Computed values

We ran LAK ΔSCF on r2SCAN geometries on an O atom (neighbours Ga at 1.84 Å (which has 3 O), Ga at 1.89 Å (4 O), Zn at 2.01 Å (4 O); 1.87 Å from the defect) at an O vacancy with one H 3.8 Å away (charge -1; as H on metal; the missing O was bonded to 3 Ga; the metals nearest to the vacant site are Ga at 1.4 Å, In at 2.1 Å, Zn at 2.4 Å, Ga at 3.3 Å and Ga at 3.4 Å) in amorphous In-Ga-Zn-O (In:Ga:Zn = 1:3:2) (remark: not checked against measurements; a learned potential made the glass; metals trap two of the electrons, and in HSE06 such forms are almost never as stable as charge +1; without the cell's charged background, about 0.2 eV higher per unit of positive charge) and found that its ΔBE(O 1s) relative to the O mean in the defect-free film is -0.53 eV.
We ran ωB97X-D3(BJ) on gaseous SbH2(OSiMe3) (name: dihydrido(trimethylsiloxo)antimony) and found that its central atom–ligand distance d(Sb–H) is 1.716 Å, its distance between Sb and O is 1.947 Å, its H–Sb–H interatomic angle is 90 °, its minimum bond angle θ(H–Sb–O) is 96 ° and its largest hydrogen–antimony–oxygen bond angle is 97 °.
When an O atom (bonded to 2 In and 2 Zn; 2.94 Å from the defect) at an O vacancy (charge 0; the missing O was bonded to 2 In and 2 Zn; nearest metals In at 1.5 Å, Zn at 2.0 Å, In at 2.5 Å, Zn at 2.5 Å and Zn at 3.3 Å) in amorphous In-Zn oxide (In:Zn = 1:5) is calculated with r2SCAN (remark: such values missed their lab check; a learned potential made the glass; includes a lasting rearrangement of the glass; the sign means little, as η is near 1), the ¹⁷O quadrupolar coupling constant C_Q is -1.74 MHz and the η (EFG) is 0.92.
When a 5-atom Nb cluster on the hydroxylated α-Al2O3(0001) surface (bridging OH density 15.3 nm⁻²) (adsorbed without reacting with the surface) is calculated with rev-vdW-DF2 (remark: the same calculation in r2SCAN+rVV10 missed its lab check; may include a change of the surface itself; rests on an intact structure that is metastable against reacting with the surface), the energy difference between heaped or upright and flat-lying structures (former minus latter) is -2.34 eV.